DFT results

Calculations on ordered In₀.₄Ga₀.₆P₀.₂Sb₀.₈ in R3m (-1% biaxial strain in the (10-10) plane) with PET-MAD-S 1.6 (machine-learned potential) yield a volume of 29.2 Å³/atom.

With DFT (PBEsol), we obtain for C₆Nb₅Ta in P-6m2 a volume of 11.3 Å³/atom.

With revPBE, we obtain for PtAu in P-6m2 a volume of 17.1 Å³/atom.

With DFT (PBE), we obtain for δ-NTi an energy of formation of -1.74 eV/atom. In experiments on it, the formation enthalpy is -334.4 kJ/mol (298 K).

With CHGNet 0.3.0 (machine-learned potential), we obtain for O₆P₂Zn in Cc (+1% uniaxial strain along [100]) an energy relative to the unstrained cell of 0.259 meV/atom and a uniaxial stress, positive in tension of 0.596 GPa.

Calculations on ordered Ga₀.₂₅Al₀.₇₅P₀.₇₅As₀.₂₅ in R3m (+2.4% uniaxial strain along [0001]) with GFN1-xTB (tight binding) yield an energy relative to the unstrained cell of 4.374 meV/atom and a uniaxial stress, positive in tension of 2.704 GPa.

Calculations on zinc-blende GaAs in F-43m (-2.4% biaxial strain in the (001) plane, other dimensions held) with DFT (PBEsol) yield a computed band gap of 0.39 eV. Measurements on unstrained GaAs (zincblende, F-43m) find a band gap of 1.4 eV.

With DFT (PBE), we obtain for Be₃O₄Pb in P-62c (on the lattice of BaBe3O4) a computed smallest direct gap of 3.443 eV.

With r2SCAN+rVV10, we obtain for NiAu in P4/mmm (spins alternating (110) planes) (remark: doubtful) a density of states within about 0.4 eV of the Fermi level of 0.979 states/eV per atom.

Calculations on WNbCSi in R3m with MACE-MPA-0 (machine-learned potential) yield an elastic constant C44 of 56.14 GPa, a Poisson's ratio (Hill average) of 0.343, a longitudinal speed of sound in a polycrystal of 5.033 km/s, a transverse speed of sound in a polycrystal of 2.459 km/s and an elastic Debye temperature of 346.3 K.

Calculations on ordered Nb₀.₅Ta₀.₅ in P4/mmm with AM05 (remark: without LO-TO splitting) yield a top optical phonon of 193 cm-1.

Calculations on ordered In₀.₇₅Ga₀.₂₅Te₀.₃₇₅Se₀.₆₂₅ in Pm with MACE-MPA-0+D3(BJ) (machine-learned potential) yield a shear modulus (Hill average) of 13.15 GPa, a Young's modulus (Hill average) of 33.68 GPa and a Poisson's ratio (Hill average) of 0.280.

Calculations on ordered Ba₀.₅Sr₀.₅Zr₀.₅Ti₀.₅O₃ in Pmm2 (-2.4% uniaxial strain along [001], other dimensions held) with DFT (PBEsol) yield a mean electron mass of 0.58 m_e.

With DFT (PBEsol), we obtain for GaO₆TlZr₂ in Amm2 a hole mass (harmonic mean over directions) of 0.980 m_e.

Calculations on Al2AsSb in P3m1 (+1% uniaxial strain along [1-100]) with DFT-LDA yield a lattice constant a of 4.178 Å, a lattice constant c of 13.67 Å, a density of 4.055 g/cm³, a mean distance to the nearest neighbour of 2.518 Å, a shortest distance from As to its first shell of neighbours of 2.458 Å and a longest distance from As to its first shell of neighbours of 2.523 Å.

With DFT (PBEsol), we obtain for Al₂CuO₂S₂ in Imma (+0.5% uniaxial strain along [010]) a lattice constant a of 5.944 Å, a lattice constant b of 7.205 Å, a lattice constant c of 8.454 Å, a density of 3.919 g/cm³, a mean distance to the nearest neighbour of 2.025 Å and a shortest distance from Al to its first shell of neighbours of 1.891 Å.

Calculations on Al₂BInN₄ in Cm with SevenNet-0 (machine-learned potential) yield a volume of 10.6 Å³/atom.

With DFT (r2SCAN), we obtain for Br₆K₂Se in Fm-3m a Poisson's ratio (Hill average) of 0.281, a longitudinal speed of sound in a polycrystal of 2.641 km/s, a transverse speed of sound in a polycrystal of 1.457 km/s and an elastic Debye temperature of 152.0 K.

Calculations on YScAlN3 in Imm2 with DFT (r2SCAN) yield a volume of 11.6 Å³/atom.

Calculations on wurtzite BeO in P6₃mc (+0.8% uniaxial strain along [0001]) with DFT (PBEsol) (remark: without LO-TO splitting) yield a top optical phonon of 868 cm-1. In the lab, unstrained BeO (bromellite, P63mc) shows a highest zone-centre phonon of 1097 cm⁻¹ (Raman).

Calculations on ZnBi2TiO6 in P4mm with DFT (PBE) yield an energy of formation of -1.76 eV/atom.

Calculations on wurtzite AlSb (-1.5% biaxial strain in the (0001) plane) with MACE-MPA-0+D3(BJ) (machine-learned potential) yield an energy relative to the unstrained cell of 4.701 meV/atom and a mean in-plane stress, positive in tension of -1.765 GPa.

Calculations on Ba₃O₉TaTi₂ in P4/mmm with DFT (r2SCAN) yield a lattice constant a of 4.033 Å, a lattice constant c of 12.16 Å, a density of 6.986 g/cm³, a mean distance to the nearest neighbour of 2.156 Å, a shortest distance from Ba to its first shell of neighbours of 2.765 Å and a longest distance from Ba to its first shell of neighbours of 2.962 Å.

Calculations on SnCdO2 in P4mm with DFT (PBEsol) (remark: doubtful: it includes the strain energy of another functional's geometry) yield an energy of formation of -1.04 eV/atom.